With SevenNet-l3i5 (machine-learned potential), we obtain for Ge3Si6C (space group No. 160) a compression modulus of 83 GPa.
Calculations on Nb2PtGa3 (space group P63/mmc) with PET-MAD-S 1.6 (machine-learned potential) yield a compression modulus of 165 GPa.
Calculations on ZrTiAg (space group No. 129) with r²SCAN yield a compression modulus of 114 GPa.
With GGA-PBEsol, we obtain for IrRhNi2Al4 (space group No. 123) a compression modulus of 199 GPa.
Calculations on ScZrRh2 (space group No. 225) with PET-OMat-S (machine-learned potential) yield a compression modulus of 149 GPa.
Calculations on TaMoW2B2 (space group No. 65) with PET-OMat-S (machine-learned potential) yield a compression modulus of 282 GPa.
Calculations on Pt2Ni3Si2 (space group No. 12) with GGA-PBEsol yield a compression modulus of 230 GPa.
With LDA, we obtain for ordered PbS0.25Se0.75 (space group No. 12) a compression modulus of 60 GPa.